First-principles data

compound	case	method	remark	result
ZnSe (zinc selenide)	Tiᵢ defect	hybrid DFT (HSE06)	-	distance from the Ti atom to its nearest neighbour, Se (charge +3) 2.44 Å; distance from the Ti atom to its nearest neighbour, Zn (charge +2) 2.71 Å; distance from the Ti atom to its nearest neighbour, Zn (charge +1) 2.66 Å
formation of GeH₃(OH) and Ge(OH)₃(OGeH₃) from H₂O and Ge(OH)₂(OGeH₃)₂ in aqueous solution	in pure water, 1 M undissociated molecules, continuum solvation only	LC-ωPBE-D3(BJ)/SMD//B3LYP-D4	checked against only a few measurements	Gibbs energy of reaction at 25 °C -2.8 kJ/mol
a-HfO₂ slab with 6.7 surface OH per nm²	reaction O-H* + Hf(NMe2)4 → O-Hf(NMe2)3* + HNMe2 (Hf(NMe2)4 = tetrakis(dimethylamido)hafnium) at a full inhibitor layer of butanethiol (bound by BuSH + OH* → C4H9S* + H2O; 3.3 per nm²), surface cell area 1.19 nm², p = 10 Pa	transition-state theory on ωB97M-V//r2SCAN+rVV10	not checked against measurements; no saddle was found; one patch of a glass that a learned potential made; the products lie above the transition state; with estimated vibrations	log10 of the net rate per site in s⁻¹, ignoring competing reactions (150 °C) 3.2; log10 of the net rate per site in s⁻¹, ignoring competing reactions (250 °C) 1.2; log10 of the net rate per site in s⁻¹, ignoring competing reactions (350 °C) -0.2
SiCl(CH₃)₃* fragmentation step giving SiCl(CH₃)₂* + CH₃* on an Co(0001) slab	-	r2SCAN+rVV10//rev-vdW-DF2	not checked against measurements	reaction energy (each species adsorbed separately) -0.58 eV
tetragonal P42/nmc phase of HfO₂ with Al (6.25% of cation sites) and Si (3.12% of cation sites), charge-balanced by vacancies on 1.56% of the O sublattice	zero stress, one Hf₂₉Al₂SiO₆₃ special quasirandom structure (SQS)	hybrid DFT (HSE06)	not checked against measurements; the tetragonal cell is distorted, and is tetragonal only on average	theoretical band gap (counting any defect levels) 6.0 eV
clean GaN(10-10)	band of the Ga-O stretch of OH bonded to Ga (one mode per cell) at the reacting site after the step H2O(g) → OH* + H* (at two bonded surface atoms (bare Ga and bare N)), 1.3 nm² supercell	rev-vdW-DF2	the product may have lower forms	mean length of the stretching bonds 1.816 Å
HF-facilitated reaction of water with SiCl(OH)₂-Cl that breaks the Si–Cl bond in aqueous solution	associative pathway, 3 additional explicit waters, etchant concentration 1 mol/L	r2SCAN-D4/SMD//B3LYP-D4	this method missed its lab check	Gibbs energy barrier at 25 °C (largest rise from the reactants or any minimum reached first) 46.5 kJ/mol; log10 of the Eyring rate per bond in s⁻¹ (25 °C, 1 mol/L of etchant) 4.6
Q³ α-cristobalite SiO₂(101) surface (4.9 SiOH nm⁻²)	band of the Hf-O stretch of OH bonded to Hf (mixed with the motion of the slab's own bonds; the highest in wavenumber of 3 such; one mode per cell) at the reacting site before the step Hf-O-H* + ZrCl4 → Hf-O-ZrCl3* + HCl (earlier: HfCl4 binds at O-H and loses Cl as HCl, then H2O replaces the grafted group's Cl with OH, releasing HCl (three times)), 1.6 nm² supercell	DFT (PBEsol)	-	mean length of the stretching bonds 1.914 Å